Computed values

Ce3NiPt2In3 (space group #189) / DFT (r2SCAN) / occupation n_5d per Pt atom 8.9 / mean energy of the filled platinum 5d states measured from the Fermi level -3.44 eV / occupation n_5s per In atom 1.2 / mean energy of the filled indium 5s states measured from the Fermi level -5.60 eV / occupation n_5p per In atom 2.1 / mean energy of the filled indium 5p states measured from the Fermi level -2.36 eV
RhPtAl2 (space group #123) / DFT (r2SCAN) / occupation n_5d per Pt atom 9.1 / mean energy of the filled platinum 5d states measured from the Fermi level -4.59 eV / occupation n_4d per Rh atom 8.5 / mean energy of the filled rhodium 4d states measured from the Fermi level -3.45 eV / occupation n_3p per Al atom 2.1 / mean energy of the filled aluminum 3p states measured from the Fermi level -5.12 eV
Al2Np2O5 (space group #123) / r²SCAN+U / occupation n_2p per O atom 5.0 / DOS-weighted average of E − E_VBM over occupied O 2p states -6.05 eV
Sc2SbSe (space group #187) / DFT (r2SCAN) / occupation n_4p per Se atom 4.8 / mean energy of the filled selenium 4p states measured from the Fermi level -4.69 eV
zircon-type ytterbium orthoarsenate / DFT (r2SCAN) / occupation n_4p per As atom 1.2 / DOS-weighted average of E − E_VBM over occupied As 4p states -4.80 eV / occupation n_2p per O atom 4.9 / DOS-weighted average of E − E_VBM over occupied O 2p states -2.40 eV
ScCu2Zn5 (space group #71) / DFT (r2SCAN) / occupation n_3d per Sc atom 2.2 / mean energy of the filled scandium 3d states measured from the Fermi level -1.78 eV / occupation n_3d per Cu atom 9.8 / mean energy of the filled copper 3d states measured from the Fermi level -3.35 eV / occupation n_3d per Zn atom 10 / mean energy of the filled zinc 3d states measured from the Fermi level -7.57 eV
DyAl3 (space group #221) / DFT (r2SCAN) / occupation n_5d per Dy atom 2.8 / mean energy of the filled dysprosium 5d states measured from the Fermi level -2.52 eV / occupation n_3p per Al atom 2.0 / mean energy of the filled aluminum 3p states measured from the Fermi level -3.25 eV
Ti6Sn2C (space group #225) / DFT (r2SCAN) / occupation n_2p per C atom 3.4 / mean energy of the filled carbon 2p states measured from the Fermi level -3.65 eV